{"compound": "Pa2H4Te3", "space_group": "C2/m", "method": "r2SCAN shifted to the HSE06 gap", "refractive index in the long-wavelength limit": 4.03, "ion-clamped dielectric constant": 16.3, "optical constant n at 589 nm": 5.01, "zero-frequency electronic birefringence Δn(0)": 0.645, "optical anisotropy Δn (589 nm)": 1.909, "photon energy at which the direct absorption coefficient reaches 1 μm⁻¹ [eV]": 1.27}
{"compound": "Ba5IrBr5", "space_group": "C2/m", "method": "r2SCAN+rVV10 shifted to the HSE06 gap", "refractive index in the long-wavelength limit": 2.72, "ion-clamped dielectric constant": 7.41, "optical constant n at 589 nm": 2.29, "zero-frequency electronic birefringence Δn(0)": 0.478, "optical anisotropy Δn (589 nm)": 0.184, "photon energy at which the direct absorption coefficient reaches 1 μm⁻¹ [eV]": 0.63}